- In-Ga-Zn oxide (amorphous, 1:1:2 metal atomic ratio), In atom (bonded to 5 O; to 6 O without the defect; 2.30 Å from the defect) at an O vacancy (charge +2; the missing O was bonded to 4 In; nearest metals In at 2.3 Å, In at 2.4 Å, In at 2.4 Å, Zn at 2.8 Å and In at 3.3 Å): DFT-r2SCAN (remark: not checked against measurements; a learned potential made the glass; includes a lasting rearrangement of the glass; without the cell's charged background, about 0.2 eV higher per unit of positive charge; with the core hole its sign may differ) In 1s binding energy shift without final-state effects, relative to the In average in the defect-free film 0.25 eV, initial-state ΔBE(In 1s) vs. the same atom without the defect 0.13 eV
- amorphous In-Zn-O with In:Zn = 5:1, In atom (bonded to 6 O; 3.58 Å from the defect) at an O vacancy (charge +2; the missing O was bonded to 4 In; nearest metals In at 1.8 Å, In at 2.4 Å, In at 2.9 Å, In at 3.0 Å and Zn at 3.2 Å): DFT-r2SCAN (remark: not checked against measurements; a learned potential made the glass; without the cell's charged background, about 0.2 eV higher per unit of positive charge; with the core hole its sign may differ) In 1s binding energy shift without final-state effects, relative to the In average in the defect-free film 0.06 eV, initial-state ΔBE(In 1s) vs. the same atom without the defect -0.15 eV
- amorphous In-Ga-Zn oxide (In:Ga:Zn = 2:3:1), In atom (bonded to 6 O; 2.78 Å from the defect) at interstitial H (charge -1; as H on metal; nearest metals Zn at 1.7 Å, Zn at 2.0 Å, In at 2.4 Å, In at 2.8 Å and Ga at 3.6 Å): DFT-r2SCAN (remark: not checked against measurements; a learned potential made the glass; usually not the lowest form at this charge; includes a lasting rearrangement of the glass; without the cell's charged background, about 0.2 eV higher per unit of positive charge; with the core hole its sign may differ) In 1s binding energy shift without final-state effects, relative to the In average in the defect-free film 0.11 eV, initial-state ΔBE(In 1s) vs. the same atom without the defect -0.03 eV
- amorphous In-Zn oxide (In:Zn = 1:2), In atom (bonded to 5 O; 3.69 Å from the defect) at an O vacancy (charge +2; the missing O was bonded to 3 Zn; nearest metals Zn at 2.1 Å, Zn at 2.2 Å, Zn at 2.8 Å, Zn at 2.8 Å and Zn at 3.2 Å): DFT-r2SCAN (remark: not checked against measurements; a learned potential made the glass; without the cell's charged background, about 0.2 eV higher per unit of positive charge; with the core hole its sign may differ) In 1s binding energy shift without final-state effects, relative to the In average in the defect-free film -0.32 eV, initial-state ΔBE(In 1s) vs. the same atom without the defect -0.25 eV
- amorphous In-Ga-Zn oxide (In:Ga:Zn = 3:2:1), In atom (bonded to 5 O and 1 H; to 6 O without the defect; 1.90 Å from the defect) at interstitial H (charge -1; as H on metal; nearest metals In at 1.8 Å, In at 1.9 Å, Zn at 3.0 Å, In at 3.2 Å and Ga at 3.2 Å): DFT-r2SCAN (remark: not checked against measurements; a learned potential made the glass; usually not the lowest form at this charge; includes a lasting rearrangement of the glass; without the cell's charged background, about 0.2 eV higher per unit of positive charge; with the core hole its sign may differ) In 1s binding energy shift without final-state effects, relative to the In average in the defect-free film 0.59 eV, initial-state ΔBE(In 1s) vs. the same atom without the defect 0.28 eV
- In-Ga-Zn oxide (amorphous, 2:1:3 metal atomic ratio), In atom (bonded to 6 O; 3.62 Å from the defect) at interstitial H (charge -1; as a hydroxyl; nearest metals In at 2.3 Å, In at 2.5 Å, Zn at 2.5 Å, Zn at 2.6 Å and Zn at 2.7 Å): DFT-r2SCAN (remark: not checked against measurements; a learned potential made the glass; metals trap two of the electrons, and in HSE06 such forms are almost never as stable as charge +1; without the cell's charged background, about 0.2 eV higher per unit of positive charge; with the core hole its sign may differ) In 1s binding energy shift without final-state effects, relative to the In average in the defect-free film -0.17 eV, initial-state ΔBE(In 1s) vs. the same atom without the defect 0.20 eV
- amorphous In-Ga oxide (In:Ga = 1:2), In atom (with a share of the trapped electrons; neighbours O at 2.18, 2.21, 2.25 and 2.56 Å; nearest metal In at 3.06 Å; 3.71 Å from the defect) at interstitial H (charge -1; as a hydroxyl; nearest metals Ga at 2.4 Å, In at 2.8 Å, Ga at 2.9 Å, Ga at 3.1 Å and Ga at 3.4 Å): DFT-r2SCAN (remark: not checked against measurements; a learned potential made the glass; metals trap two of the electrons, and in HSE06 such forms are almost never as stable as charge +1; without the cell's charged background, about 0.2 eV higher per unit of positive charge; with the core hole its sign may differ) In 1s binding energy shift without final-state effects, relative to the In average in the defect-free film 0.24 eV, initial-state ΔBE(In 1s) vs. the same atom without the defect 0.06 eV
- amorphous In-Ga-Zn oxide (In:Ga:Zn = 5:1:6), In atom (bonded to 5 O; 2.96 Å from the defect) at an O vacancy holding two H (charge 0; as two H on metals; the missing O was bonded to 1 In and 2 Zn; nearest metals Zn at 1.9 Å, In at 2.1 Å, Zn at 2.1 Å, Zn at 2.8 Å and Zn at 3.0 Å): DFT-r2SCAN (remark: not checked against measurements; a learned potential made the glass; includes a lasting rearrangement of the glass; with the core hole its sign may differ) In 1s binding energy shift without final-state effects, relative to the In average in the defect-free film 0.01 eV, initial-state ΔBE(In 1s) vs. the same atom without the defect 0.14 eV